Task: estimate the AM05 result for SbAs in R3m (remark: doubtful: the cell and its end members may not have kept one structure).
Answer: ΔH_mix from the R-3m end members Sb and As -12.28 meV/atom

Task: estimate the PW91 result for Sb3As in No. 160 (remark: doubtful: the cell and its end members may not have kept one structure).
Answer: ΔH_mix from the R-3m end members Sb and As 7.966 meV/atom